Crystal; Space group; System; Method; Remark; Top optical phonon [cm-1]
MgBeGe2P4; I-4; -1.2% biaxial strain in the (001) plane; DFT-r2SCAN; without LO-TO splitting; 536